Compound & Symmetry & Method & Result \\
\hline
CrNiMg$_{14}$O$_{16}$ & P4/mmm & DFT-HSE06 & maximum absolute site-projected moment within Cr spheres 3.00 μB; maximum absolute site-projected moment within Ni spheres 1.46 μB \\
Pd$_{2}$CoS$_{2}$ & Ibam & DFT-HSE06 & maximum absolute site-projected moment within Co spheres 1.79 μB \\